Computed values

crystal & space group & case & method & result \\
\hline
Sn$_{4}$MgSe$_{5}$ & I4/m, #87 & - & DFT (LDA) & calculated E$_{g}$^dir 0.385 eV \\
V$_{4}$SnCGe$_{4}$ & I$\bar{4}$m2, #119 & constrained to the SnSi$_{4}$CGe$_{4}$ lattice & DFT-PBEsol & density of electronic states g(E) within roughly 0.2 eV on either side of the Fermi level 0.932 states/eV per atom; electron spin polarization in an energy window around E$_{F}$ 36.59 %; highest spin magnetic moment among all atomic sites 1.565 μ_B \\
Mg6Zn3HgS2Te8 & Cm & +2% biaxial strain in the (100) plane, other dimensions held & PET-MAD-S 1.6+D3(BJ) (machine-learned potential) & energy difference ΔE with respect to the unstrained lattice 6.513 meV per atom; average of the two in-plane principal stresses (tension taken as positive) 1.503 GPa \\
GeSnSeTe & P63mc & - & r2SCAN+rVV10 & atomic volume 34 Å3/atom \\